Simulation summary

1. Ag1 Cu1 In1 Sc1 [F$\bar{4}$3m], (110) facet, slab thickness = 6.9 Å: r2SCAN+D3(BJ) N(E) within ~0.2 eV of E$_F$ 0.636 states/eV per atom
2. C5 Nb2 Ta1 V2 [C2/m]: r2SCAN+rVV10 enthalpy of formation -0.64 eV/atom
3. Bi3 Ca2 In2 [C2/m], (001) facet, slab thickness = 10.5 Å: DFT (PBEsol) E$_{vac}$ − E$_F$ 4.11 eV
4. Al2Se5 [C2/m], sheet, 1 layer: DFT-LDA hole effective mass m$_h$* harmonically averaged over directions 1.477 m0
5. C15 TaV2 [Fd-3m]: AM05 N(E) within ~0.4 eV of E$_F$ 1.387 states/eV per atom
6. Al5 Co4 Ir1 [Cmmm], neutral V$_{\mathrm{Al}}$ (next to 6 Al and 8 Co), supercell of 40 atoms: DFT (PBEsol) average outward displacement of the defect's nearest neighbors -0.021 Å, greatest distance moved by any host atom 0.056 Å
7. Au6 Mg1 Pd1 [Fmmm]: WC N(E) within ~0.2 eV of E$_F$ 0.316 states/eV per atom
8. Ge1 Ti1 Zr1 [P$\bar{6}$2m], (10$\bar{1}$0) facet, slab thickness = 18.3 Å: DFT (r2SCAN) average nearest-neighbor distance 2.683 Å, slab thickness d between the centres of the outermost atoms 16.91 Å, shortest nearest-neighbor distance 2.570 Å
9. CaRh2GeP [I4mm]: MACE-MPA-0 (machine-learned potential) V/N 17.2 Å3/atom
10. Ba2 La1 Nb1 O6 [R$\bar{3}$], neutral Nb$_{\mathrm{Ba}}$, supercell of 30 atoms: DFT (r2SCAN) total spin magnetic moment of the cell 1 μ_B, maximum site-projected spin moment 0.604 μ_B
11. galena (lead sulfide) [Fm$\bar{3}$m], Se$_{\mathrm{S}}$, dopant: Se, 3.7%: DFT-LDA calculated highest occupied to lowest unoccupied eigenvalue gap 0.031 eV
12. Al2 Au2 Zn1 [Pmmn]: HISS+SOC N(E) within ~0.2 eV of E$_F$ 0.202 states/eV per atom
13. Au1 Ca2 P1 [Cm]: GW (G₀W₀@HSE06) calculated VBM–CBM gap 1.06 eV
14. Cs2AgFeCl6 [Fm-3m], (110) surface, 10.7 Å film: hybrid DFT (HSE06) (remark: not the ground state) surface formation energy 0.17 J m-2
15. As4 Zn1 [P2$_1$/c]: BEEF-vdW (remark: doubtful: this method may have relaxed the cell to another structure than the given one) V/N 23.8 Å3/atom
16. Ca1 Co1 H6 Li1, (110) film, approx. thickness 9 Å, Br instead of the outermost H: DFT (PBEsol) magnetization M 0.04 Bohr magnetons per atom
17. As2 Sr1 Zn2, (100) film, film thickness ~8 Å, plane indexed on the ordered lattice, P replacing the outermost As atoms: hybrid DFT (HSE06) calculated smallest direct gap 0.481 eV
18. Pt3In2 [P63/mmc], Ta substituting for In (site 2 of 3), 1 in 16: hybrid DFT (HSE06) substitution energy E$_{sub}$ 0.76 eV
19. Cu2 La2 O5 [Pbam], Cd$_{\mathrm{Cu}}$, 1/8 substitution: DFT-LDA N(E) within ~0.4 eV of E$_F$ 0.224 states/eV per atom
20. In1 Ni2 Te1 [Pbcm], (010) facet, slab thickness = 10.2 Å: HSE12 (remark: doubtful: it includes the strain energy of another functional's geometry) surface formation energy 0.86 J m-2
21. Al3 Ga1 P1 Sb3 [R3m], (11$\bar{2}$0) facet, slab thickness = 4.2 Å: HSE03+SOC calculated VBM–CBM gap 2.00 eV
22. IrRh6Zn [P4/mmm]: HSE12s N(E) within ~0.4 eV of E$_F$ 0.607 states/eV per atom
23. Co1 Th1, (001) film, thickness t ≈ 8 Å: DFT (PBEsol) cell length a 3.685 Å, unit cell dimension b 10.97 Å, average nearest-neighbor distance 2.556 Å, thickness t measured between outermost atomic centres 5.800 Å
24. As1 Ba1 F1 [Cmcm]: vdW-DF (remark: doubtful) N(E) within ~0.2 eV of E$_F$ 0.166 states/eV per atom
25. Mg1 Rh1 Zn1 [I4mm], Al$_{\mathrm{Zn}}$, 1/9 substitution: DFT (PBEsol) N(E) within ~0.4 eV of E$_F$ 0.296 states/eV per atom
26. Al5 Co2 Ir2 Pt1 [P$\bar{1}$], Pb$_{\mathrm{Al}}$ (next to 6 Al, 3 Co, 4 Ir and 1 Pt), 1/15 substitution: MS-B86bl N(E) within ~0.4 eV of E$_F$ 0.330 states/eV per atom
27. As2 In6 N3 P1 [P31m], (10$\bar{1}$0) facet, slab thickness = 11.5 Å: N12 E$_{vac}$ − E$_{CBM}$ 4.23 eV
28. Co3Ga2Ge2 [Immm]: hybrid DFT (HSE06) enthalpy of formation 0.01 eV/atom
29. Al5 Pt4 Rh1 [P4/m], (101) facet, slab thickness = 5.6 Å: HISS calculated VBM–CBM gap 0.00 eV
30. MnAlF5 [Cmcm], Ga substituting for Al, 1 in 6: optPBE-vdW total spin magnetic moment of the cell 30 μ_B, maximum site-projected spin moment 4.588 μ_B
31. In1 La1 Mg1 Sr1 [F$\bar{4}$3m], (110) facet, slab thickness = 11.2 Å: DFT (PBEsol) N(E) within ~0.2 eV of E$_F$ 0.881 states/eV per atom
32. LiBa2RuO6 [R-3m], Ca substituting for Li, 1 in 4: DFT (r2SCAN) cell length a 5.747 Å, unit-cell parameter c 28.70 Å, ⟨d⟩ from the doped site to its 6 NNs 2.241 Å, relative variation of the volume per atom 3.948 %